DFT results

According to r2SCAN, the recoil ejection of F from the surface of chlorine-terminated silicon (100)-(2×1) with singly capped dimer atoms and 5.1 × 10¹⁴ cm⁻² of fluorine in place of chlorine (kick along the outward normal to the F atom, which has 1 F-Si bond to the surface and lies 0.42 Å below the highest atom, 1.18 nm² cell at 0 K) (remark: Bader's method divides the host's own bonds unreliably) has an average Bader charge on the bonded Si neighbours prior to recoil of 0.82 e.